DFT results

PBEsol gives Mg3Hg3S5Se in P3m1, No. 156 a formation energy of -0.70 eV/atom. r2SCAN predicts that HfZrCN in P3m1, No. 156 has a formation energy of -1.42 eV/atom. PBE+U predicts that DyGd2Ni7C2 in P63/mmc, No. 194 has a formation energy of -0.23 eV/atom. PW91 gives Zr2V in P-6m2, No. 187 a formation energy of 0.25 eV/atom. r2SCAN gives YIn2AlN4 in I4/mmm (remark: doubtful: it includes the strain energy of another functional's geometry) a formation energy of -0.66 eV/atom. MACE-MPA-0 (machine-learned potential) predicts that NiPdSi2 in P21/m has a formation energy of -0.52 eV/atom. PBEsol gives LaNdCuO4 in I4mm, No. 107 (remark: doubtful: the run may have ended in a false, metastable or unconverged electronic or spin state) a formation energy of -2.69 eV/atom. In experiments on YN (fcc, Fm-3m), the formation enthalpy is -71.5 kcal/mol (298 K). PET-OMAD-S (machine-learned potential) predicts that YN in P63/mmc (started as NiAs type) has a formation energy of -1.52 eV/atom.